{"compound": "single Ti atom adsorbed on the Au(111) surface at a biaxial tensile strain of 3%", "method": "r2SCAN+rVV10", "remark": "functionals disagree on its spin", "hcp−fcc hollow-site energy difference [eV]": -0.051}